Computed values

the reaction Ru(EtCp)(dmpd)* → Ru(cyclo[C(CHCH3)CHCHCHCH])(dmpd)* + H* on Ru(0001) precovered with 10.1 H per nm² (1.59 nm² cell, dmpd: 2,4-dimethylpentadienyl) was studied in harmonic transition-state theory on rev-vdW-DF2 (remark: this method missed its lab check on clean surfaces' barriers; the search may have missed a lower arrangement of the layer; any barrier to entering the layer is left out; may be too fast, as any rise to the separated fragments isn't counted), where its log10 of the reaction probability per collision from the gas (300 °C, if the layer doesn't block it) equals 0.0.
the decomposition of surface-bound MoCl4 to surface-bound MoCl3 and Cl on Mo(110) with 10.7 coadsorbed O atoms per nm² (in-plane cell area 1.12 nm²) was studied in harmonic transition-state theory on RPBE//rev-vdW-DF2 (remark: the layer has a lower arrangement that the search missed; may be too fast, as any rise to the separated fragments isn't counted), where its log10 of the reaction probability per collision from the gas (300 °C, if the layer doesn't block it) equals -4.6.